First-principles data

PET-OMat-S (machine-learned potential) predicts that Fe2 Nb1 Zr1 in No. 123 has a bulk modulus of 161 GPa.